NH3 adsorbed on Mo(111) by detailed balance with unit sticking on rev-vdW-DF2 (remark: this method missed its lab check on binding energies) -> log10 of the rate constant for desorption in s⁻¹ at 200 °C 4.3, log10 of the rate constant for desorption in s⁻¹ at 300 °C 6.1, log10 of the rate constant for desorption in s⁻¹ at 400 °C 7.3
CH3CH(CH3)CHC(CH3)CH3_ads on ruthenium (0001) by detailed balance with unit sticking on optB88-vdW//rev-vdW-DF2 (remark: the same calculation in rev-vdW-DF2 missed its lab check on binding energies) -> log10 of the rate constant for desorption in s⁻¹ at 200 °C 5.2, log10 of the rate constant for desorption in s⁻¹ at 300 °C 7.6, log10 of the rate constant for desorption in s⁻¹ at 400 °C 9.2
O2(ads) on HfSi(210) (Si-term., b < c < a) by detailed balance with unit sticking on RPBE//rev-vdW-DF2 (remark: the same calculation in rev-vdW-DF2 missed its lab check on binding energies; some starts fell apart, so it may be short-lived) -> log10 of the rate constant for desorption in s⁻¹ at 200 °C -5.3, log10 of the rate constant for desorption in s⁻¹ at 300 °C -1.6, log10 of the rate constant for desorption in s⁻¹ at 400 °C 1.0
HF adsorbed on Al/Ni-terminated NiAl(110) by detailed balance with unit sticking on rev-vdW-DF2 (remark: this method missed its lab check on binding energies) -> log10 of the rate constant for desorption in s⁻¹ at 200 °C 11.7, log10 of the rate constant for desorption in s⁻¹ at 300 °C 12.0, log10 of the rate constant for desorption in s⁻¹ at 400 °C 12.2
CH3F_ads on copper (111) by detailed balance with unit sticking on r²SCAN+rVV10//rev-vdW-DF2 (remark: the same calculation in rev-vdW-DF2 missed its lab check on binding energies) -> log10 of the rate constant for desorption in s⁻¹ at 200 °C 11.6, log10 of the rate constant for desorption in s⁻¹ at 300 °C 11.9, log10 of the rate constant for desorption in s⁻¹ at 400 °C 12.1
Si(CH3)3(N(C(CH3)(NCH(CH3)2))(CH(CH3)2)) adsorbed on Co(0001) by detailed balance with unit sticking on r²SCAN+rVV10//rev-vdW-DF2 (remark: the same calculation in rev-vdW-DF2 missed its lab check on binding energies) -> log10 of the rate constant for desorption in s⁻¹ at 200 °C 6.0, log10 of the rate constant for desorption in s⁻¹ at 300 °C 8.2, log10 of the rate constant for desorption in s⁻¹ at 400 °C 9.6
I* on Si-terminated TiSi(210) (lattice constants b < c < a) by detailed balance with unit sticking on RPBE//rev-vdW-DF2 (remark: the same calculation in rev-vdW-DF2 missed its lab check on binding energies) -> log10 of the rate constant for desorption in s⁻¹ at 200 °C -8.0, log10 of the rate constant for desorption in s⁻¹ at 300 °C -4.2, log10 of the rate constant for desorption in s⁻¹ at 400 °C -1.5
SiCl3I adsorbed on Si/Ti-terminated C54-TiSi2(131) (axes a < b < c) by detailed balance with unit sticking on RPBE//rev-vdW-DF2 (remark: the same calculation in rev-vdW-DF2 missed its lab check on binding energies; an adsorbate has partly split; some starts fell apart, so it may be short-lived) -> log10 of the rate constant for desorption in s⁻¹ at 200 °C 8.4, log10 of the rate constant for desorption in s⁻¹ at 300 °C 9.7, log10 of the rate constant for desorption in s⁻¹ at 400 °C 10.6
MoOBr adsorbate on the mixed molybdenum/nitrogen termination of beta-Mo2N(001) by detailed balance with unit sticking on RPBE//rev-vdW-DF2 (remark: the same calculation in rev-vdW-DF2 missed its lab check on binding energies) -> log10 of the rate constant for desorption in s⁻¹ at 200 °C -27.6, log10 of the rate constant for desorption in s⁻¹ at 300 °C -19.5, log10 of the rate constant for desorption in s⁻¹ at 400 °C -13.9
WO2I2_ads on tungsten (110) by detailed balance with unit sticking on optB88-vdW//rev-vdW-DF2 (remark: the same calculation in rev-vdW-DF2 missed its lab check on binding energies; some starts fell apart, so it may be short-lived) -> log10 of the rate constant for desorption in s⁻¹ at 200 °C -37.0, log10 of the rate constant for desorption in s⁻¹ at 300 °C -27.3, log10 of the rate constant for desorption in s⁻¹ at 400 °C -20.6
cyclo-C(CHCH3)CHCHCHCH adsorbed on the Ni/Si-terminated NiSi(111) surface by detailed balance with unit sticking on rev-vdW-DF2 (remark: this method missed its lab check on binding energies) -> log10 of the rate constant for desorption in s⁻¹ at 200 °C -5.8, log10 of the rate constant for desorption in s⁻¹ at 300 °C -1.5, log10 of the rate constant for desorption in s⁻¹ at 400 °C 1.5
SiI4(ads) on Si-terminated MoSi2(112), tetragonal phase by detailed balance with unit sticking on RPBE//rev-vdW-DF2 (remark: the same calculation in rev-vdW-DF2 missed its lab check on binding energies; an adsorbate has partly split; some starts fell apart, so it may be short-lived) -> log10 of the rate constant for desorption in s⁻¹ at 200 °C 8.5, log10 of the rate constant for desorption in s⁻¹ at 300 °C 9.7, log10 of the rate constant for desorption in s⁻¹ at 400 °C 10.6
CH3CH2CHCH2 adsorbed on Si-terminated PtSi(011) (axes b < a < c) by detailed balance with unit sticking on r²SCAN+rVV10//rev-vdW-DF2 (remark: the same calculation in rev-vdW-DF2 missed its lab check on binding energies) -> log10 of the rate constant for desorption in s⁻¹ at 200 °C -4.2, log10 of the rate constant for desorption in s⁻¹ at 300 °C -0.3, log10 of the rate constant for desorption in s⁻¹ at 400 °C 2.4
AlH2F(ads) on Al3Ta(110) with Al termination by detailed balance with unit sticking on RPBE//rev-vdW-DF2 (remark: the same calculation in rev-vdW-DF2 missed its lab check on binding energies) -> log10 of the rate constant for desorption in s⁻¹ at 200 °C 1.1, log10 of the rate constant for desorption in s⁻¹ at 300 °C 3.9, log10 of the rate constant for desorption in s⁻¹ at 400 °C 5.8
AlH2Cl adsorbate on the Al/Ir-terminated IrAl(110) facet by detailed balance with unit sticking on r²SCAN+rVV10//rev-vdW-DF2 (remark: the same calculation in rev-vdW-DF2 missed its lab check on binding energies; a bond is so stretched that an adsorbate may be little more than its pieces) -> log10 of the rate constant for desorption in s⁻¹ at 200 °C -27.5, log10 of the rate constant for desorption in s⁻¹ at 300 °C -19.9, log10 of the rate constant for desorption in s⁻¹ at 400 °C -14.5
HCHO adsorbed on Si-terminated Mo3Si(110) by detailed balance with unit sticking on r²SCAN+rVV10//rev-vdW-DF2 (remark: the same calculation in rev-vdW-DF2 missed its lab check on binding energies) -> log10 of the rate constant for desorption in s⁻¹ at 200 °C 3.2, log10 of the rate constant for desorption in s⁻¹ at 300 °C 5.6, log10 of the rate constant for desorption in s⁻¹ at 400 °C 7.3
SiCl3CH3(ads) on NbSi2(10-12) with Si termination by detailed balance with unit sticking on optB88-vdW//rev-vdW-DF2 (remark: the same calculation in rev-vdW-DF2 missed its lab check on binding energies) -> log10 of the rate constant for desorption in s⁻¹ at 200 °C 11.0, log10 of the rate constant for desorption in s⁻¹ at 300 °C 11.8, log10 of the rate constant for desorption in s⁻¹ at 400 °C 12.3
Hacac adsorbed on Al-terminated θ-CuAl2(001), Hacac: acetylacetone (enol) by detailed balance with unit sticking on optB88-vdW//rev-vdW-DF2 (remark: the same calculation in rev-vdW-DF2 missed its lab check on binding energies) -> log10 of the rate constant for desorption in s⁻¹ at 200 °C -3.2, log10 of the rate constant for desorption in s⁻¹ at 300 °C 0.8, log10 of the rate constant for desorption in s⁻¹ at 400 °C 3.5
AlI adsorbate on the Al/Co-terminated CoAl(110) facet by detailed balance with unit sticking on rev-vdW-DF2 (remark: this method missed its lab check on binding energies) -> log10 of the rate constant for desorption in s⁻¹ at 200 °C -15.7, log10 of the rate constant for desorption in s⁻¹ at 300 °C -10.1, log10 of the rate constant for desorption in s⁻¹ at 400 °C -6.3
AlH2(CH2CHCH2) adsorbate on the Al/Rh-terminated RhAl(110) facet by detailed balance with unit sticking on optB88-vdW//rev-vdW-DF2 (remark: the same calculation in rev-vdW-DF2 missed its lab check on binding energies) -> log10 of the rate constant for desorption in s⁻¹ at 200 °C -15.6, log10 of the rate constant for desorption in s⁻¹ at 300 °C -10.0, log10 of the rate constant for desorption in s⁻¹ at 400 °C -6.2
AlBrCl2 adsorbate on the Al/Sc-terminated Al3Sc(111) facet by detailed balance with unit sticking on r²SCAN+rVV10//rev-vdW-DF2 (remark: the same calculation in rev-vdW-DF2 missed its lab check on binding energies) -> log10 of the rate constant for desorption in s⁻¹ at 200 °C -4.2, log10 of the rate constant for desorption in s⁻¹ at 300 °C -0.7, log10 of the rate constant for desorption in s⁻¹ at 400 °C 1.8
SiF2 adsorbate on the Co/Si-terminated CoSi(100) facet by detailed balance with unit sticking on optB88-vdW//rev-vdW-DF2 (remark: the same calculation in rev-vdW-DF2 missed its lab check on binding energies) -> log10 of the rate constant for desorption in s⁻¹ at 200 °C -5.2, log10 of the rate constant for desorption in s⁻¹ at 300 °C -1.5, log10 of the rate constant for desorption in s⁻¹ at 400 °C 1.1
adsorbed TaI3 species on the N-terminated (10-11) facet of ε-phase TaN by detailed balance with unit sticking on rev-vdW-DF2 (remark: this method missed its lab check on binding energies; some starts fell apart, so it may be short-lived) -> log10 of the rate constant for desorption in s⁻¹ at 200 °C -52.1, log10 of the rate constant for desorption in s⁻¹ at 300 °C -39.7, log10 of the rate constant for desorption in s⁻¹ at 400 °C -31.0
NiF2 adsorbed on Ni-terminated δ-Ni2Si(100) (axes b < a < c) by detailed balance with unit sticking on r²SCAN+rVV10//rev-vdW-DF2 (remark: the same calculation in rev-vdW-DF2 missed its lab check on binding energies; a pose with a barely broken bond is lower; some starts fell apart, so it may be short-lived) -> log10 of the rate constant for desorption in s⁻¹ at 200 °C -12.7, log10 of the rate constant for desorption in s⁻¹ at 300 °C -7.6, log10 of the rate constant for desorption in s⁻¹ at 400 °C -4.1
ZnF2_ads on iridium (111) by detailed balance with unit sticking on optB88-vdW//rev-vdW-DF2 (remark: the same calculation in rev-vdW-DF2 missed its lab check on binding energies) -> log10 of the rate constant for desorption in s⁻¹ at 200 °C 0.6, log10 of the rate constant for desorption in s⁻¹ at 300 °C 3.0, log10 of the rate constant for desorption in s⁻¹ at 400 °C 4.7
CH3I_ads on nickel (111) by detailed balance with unit sticking on rev-vdW-DF2 (remark: this method missed its lab check on binding energies) -> log10 of the rate constant for desorption in s⁻¹ at 200 °C 5.2, log10 of the rate constant for desorption in s⁻¹ at 300 °C 6.9, log10 of the rate constant for desorption in s⁻¹ at 400 °C 8.0
N2 on Al-terminated γ-TiAl(110) by detailed balance with unit sticking on optB88-vdW//rev-vdW-DF2 (remark: the same calculation in rev-vdW-DF2 missed its lab check on binding energies) -> log10 of the rate constant for desorption in s⁻¹ at 200 °C 3.4, log10 of the rate constant for desorption in s⁻¹ at 300 °C 5.7, log10 of the rate constant for desorption in s⁻¹ at 400 °C 7.3
CH3NCH2 adsorbed on Si-terminated CoSi2(111) by detailed balance with unit sticking on rev-vdW-DF2 (remark: this method missed its lab check on binding energies) -> log10 of the rate constant for desorption in s⁻¹ at 200 °C 3.1, log10 of the rate constant for desorption in s⁻¹ at 300 °C 5.7, log10 of the rate constant for desorption in s⁻¹ at 400 °C 7.6
NO(ads) on Al3Ti(110) with Al termination by detailed balance with unit sticking on rev-vdW-DF2 (remark: this method missed its lab check on binding energies) -> log10 of the rate constant for desorption in s⁻¹ at 200 °C -15.2, log10 of the rate constant for desorption in s⁻¹ at 300 °C -9.6, log10 of the rate constant for desorption in s⁻¹ at 400 °C -5.6
HCHO adsorbed on Si-terminated IrSi(011) (axes b < a < c) by detailed balance with unit sticking on optB88-vdW//rev-vdW-DF2 (remark: the same calculation in rev-vdW-DF2 missed its lab check on binding energies) -> log10 of the rate constant for desorption in s⁻¹ at 200 °C -0.6, log10 of the rate constant for desorption in s⁻¹ at 300 °C 2.5, log10 of the rate constant for desorption in s⁻¹ at 400 °C 4.6